Simulation summary

[r2SCAN+U] LiCrV6O8 (C2/m, monoclinic): largest atomic magnetic moment = 2.38 μ_B, saturation magnetic polarisation Js = 0.00 T, energetic preference for ferromagnetism over the lowest-lying alternative ordering = -346 meV per magnetic atom